{"formula": "BaPbAu2As2", "sg": "P-3m1", "xc": "HSE06", "average DOS within approximately ±0.2 eV of the Fermi level [states/eV per atom]": 0.105}
{"formula": "SrIrPdO6", "sg": "#149", "xc": "PBEsol", "average DOS within approximately ±0.2 eV of the Fermi level [states/eV per atom]": 0.312, "near-EF spin polarization [%]": 4.08, "maximum site-projected spin moment [Bohr magnetons]": 1.267}
{"formula": "YRu3AlSn", "sg": "#187", "xc": "rVV10", "average DOS within approximately ±0.4 eV of the Fermi level [states/eV per atom]": 1.128}
{"formula": "KTlO", "sg": "#12", "case": "uniaxial [100] strain of -0.8%", "xc": "r²SCAN", "calculated smallest valence-to-conduction band gap at the same k-point [eV]": 2.072}
{"formula": "TaMnRh2", "sg": "#123", "xc": "PBEsol+DMFT", "largest long-lived d-shell local moment in the paramagnetic state [Bohr magnetons]": 3.738, "maximum instantaneous local moment of a d shell [Bohr magnetons]": 3.876}
{"formula": "Ag3BrI2", "sg": "#44", "xc": "PET-OMat-S (machine-learned potential)", "mean atomic volume [Å³ per atom]": 34.7}
{"formula": "Fr3RbCu4", "sg": "#47", "case": "biaxially strained by -0.5% in the (001) plane", "xc": "r2SCAN0", "mean atomic volume [Å³ per atom]": 42.0}
{"formula": "Nb3V5Ag", "sg": "#44", "xc": "r²SCAN", "volumetric mass density [g/cc]": 7.673, "average nearest-neighbor distance [Å]": 2.618, "cell parameter a [Å]": 3.184, "unit-cell edge length b [Å]": 9.140, "lattice constant c [Å]": 9.539, "average nearest-neighbor distance at the 14-coordinate Ag site [Å]": 2.957}
{"formula": "K6AsBi", "sg": "#187", "case": "biaxially strained by +0.5% in the (10-10) plane", "xc": "WC", "remark": "doubtful: the gap is so narrow that the bands may be crossed or inverted", "calculated smallest valence-to-conduction band gap at the same k-point [eV]": 0.158}
{"formula": "LaPdPb2", "sg": "Cmcm", "xc": "HSE06", "remark": "without LO-TO splitting", "highest optical phonon frequency at Γ [1/cm]": 181}
{"formula": "ZrV2S", "sg": "Cmcm", "case": "on the lattice of ZrTi2S", "xc": "BEEF-vdW", "average DOS within approximately ±0.2 eV of the Fermi level [states/eV per atom]": 0.670}
{"formula": "Co2B3", "sg": "#194", "xc": "r2SCAN+rVV10", "mean atomic volume [Å³ per atom]": 7.9}